BaMg3Te4 (space group P63/mmc) / GLLB-SC / reciprocal of the direction-averaged inverse hole effective mass: 0.352 m_e